Calculated properties

According to r²SCAN, Ca2MgPt2Ge3 in No. 8 has a CIELAB lightness L* of 75, a CIELAB a* (+ red, − green) of 0.00, a CIELAB yellow-blue coordinate b* of 1 and a chroma in the CIE L*a*b* colour space of 1.
According to r²SCAN, Ca3Ag2Sn in P4/mmm has a CIELAB lightness L* of 82, a CIELAB a* (+ red, − green) of 4, a CIELAB yellow-blue coordinate b* of 14 and a chroma in the CIE L*a*b* colour space of 15.
According to r²SCAN, Hf2IrCu in No. 11 has a CIELAB lightness L* of 76, a CIELAB a* (+ red, − green) of 1, a CIELAB yellow-blue coordinate b* of 4 and a chroma in the CIE L*a*b* colour space of 4.
According to r²SCAN, LaRh2Al3 in No. 63 has a CIELAB lightness L* of 77, a CIELAB a* (+ red, − green) of -2, a CIELAB yellow-blue coordinate b* of 7 and a chroma in the CIE L*a*b* colour space of 7.
At the r²SCAN level, CaEuPd4Tl2 in No. 187 shows a CIELAB lightness L* of 78, a CIELAB a* (+ red, − green) of 3, a CIELAB yellow-blue coordinate b* of 6 and a chroma in the CIE L*a*b* colour space of 7.
At the r²SCAN level, BaSrPtAg in No. 216 shows a CIELAB lightness L* of 75, a CIELAB a* (+ red, − green) of 2, a CIELAB yellow-blue coordinate b* of -1 and a chroma in the CIE L*a*b* colour space of 3.
According to r²SCAN+rVV10, PdPtSe4 in C2/m has a CIELAB lightness L* of 80, a CIELAB a* (+ red, − green) of -1, a CIELAB yellow-blue coordinate b* of -3 and a chroma in the CIE L*a*b* colour space of 3.
According to r²SCAN, CrMnFeGe in No. 216 has a CIELAB lightness L* of 77, a CIELAB a* (+ red, − green) of -6, a CIELAB yellow-blue coordinate b* of 1 and a chroma in the CIE L*a*b* colour space of 6.
At the r²SCAN level, DyRh3C in No. 221 shows a CIELAB lightness L* of 79, a CIELAB a* (+ red, − green) of -6, a CIELAB yellow-blue coordinate b* of 0.00 and a chroma in the CIE L*a*b* colour space of 6.
At the r²SCAN level, Sr2Pt2Ga in C2/c shows a CIELAB lightness L* of 78, a CIELAB a* (+ red, − green) of -1, a CIELAB yellow-blue coordinate b* of 3 and a chroma in the CIE L*a*b* colour space of 3.
According to r²SCAN, TaVMo in No. 129 has a CIELAB lightness L* of 81, a CIELAB a* (+ red, − green) of 0.00, a CIELAB yellow-blue coordinate b* of 3 and a chroma in the CIE L*a*b* colour space of 3.
According to r²SCAN, LaRhCuGa2 in No. 129 has a CIELAB lightness L* of 81, a CIELAB a* (+ red, − green) of 0.00, a CIELAB yellow-blue coordinate b* of 7 and a chroma in the CIE L*a*b* colour space of 7.
According to r²SCAN, HfNi2Zn in No. 194 has a CIELAB lightness L* of 77, a CIELAB a* (+ red, − green) of 3, a CIELAB yellow-blue coordinate b* of 9 and a chroma in the CIE L*a*b* colour space of 9.
According to r²SCAN, ZrNi5P in No. 123 has a CIELAB lightness L* of 81, a CIELAB a* (+ red, − green) of -3, a CIELAB yellow-blue coordinate b* of 3 and a chroma in the CIE L*a*b* colour space of 5.
At the r²SCAN level, Y2Ag5 in No. 72 shows a CIELAB lightness L* of 79, a CIELAB a* (+ red, − green) of 1, a CIELAB yellow-blue coordinate b* of 3 and a chroma in the CIE L*a*b* colour space of 3.
At the r²SCAN level, Ta3Mo8 in No. 12 shows a CIELAB lightness L* of 81, a CIELAB a* (+ red, − green) of 2, a CIELAB yellow-blue coordinate b* of 1 and a chroma in the CIE L*a*b* colour space of 2.
At the r²SCAN level, La2Mg3Al in No. 166 shows a CIELAB lightness L* of 85, a CIELAB a* (+ red, − green) of -2, a CIELAB yellow-blue coordinate b* of 3 and a chroma in the CIE L*a*b* colour space of 4.
According to r²SCAN, LaCuAg in No. 12 has a CIELAB lightness L* of 78, a CIELAB a* (+ red, − green) of 2, a CIELAB yellow-blue coordinate b* of 9 and a chroma in the CIE L*a*b* colour space of 9.
At the r²SCAN level, PdAg5Au4 in No. 123 shows a CIELAB lightness L* of 89, a CIELAB a* (+ red, − green) of -3, a CIELAB yellow-blue coordinate b* of 23 and a chroma in the CIE L*a*b* colour space of 23.
According to r²SCAN, Mg2Al in No. 189 has a CIELAB lightness L* of 94, a CIELAB a* (+ red, − green) of 0.00, a CIELAB yellow-blue coordinate b* of -1 and a chroma in the CIE L*a*b* colour space of 1.
According to r²SCAN, CaNi4P2 in No. 136 has a CIELAB lightness L* of 77, a CIELAB a* (+ red, − green) of 0.00, a CIELAB yellow-blue coordinate b* of 5 and a chroma in the CIE L*a*b* colour space of 5.
According to r²SCAN, Y2PdAu in P4/mmm has a CIELAB lightness L* of 69, a CIELAB a* (+ red, − green) of 10, a CIELAB yellow-blue coordinate b* of 15 and a chroma in the CIE L*a*b* colour space of 18.
At the r²SCAN level, Hf2NbSn in No. 123 shows a CIELAB lightness L* of 75, a CIELAB a* (+ red, − green) of 2, a CIELAB yellow-blue coordinate b* of -1 and a chroma in the CIE L*a*b* colour space of 3.
According to r²SCAN, Hf3Al2 in No. 136 has a CIELAB lightness L* of 73, a CIELAB a* (+ red, − green) of 3, a CIELAB yellow-blue coordinate b* of 6 and a chroma in the CIE L*a*b* colour space of 6.